Calculated properties

When a regular Si-O bond adjacent to the SiO₂/Si(001) interface (0.7 Å into the amorphous SiO2 from interface 1, total charge 0, reaction: among the atoms of Si-O + HF, a step that breaks F-H and forms Si-F and O-H) is calculated with HISS (remark: one path at one site in one model; not checked against measurements), the relative energy of the final state (zero: separated neutral site and HF gas molecule) is 0.70 eV.